Calculated properties

When ordered Ge₀.₇₅Si₀.₂₅O₂ (R3̄) (+1.6% [11̄00] uniaxial strain, lateral dimensions fixed) is calculated with PBE+D3, the calculated electronic band gap is 1.26 eV.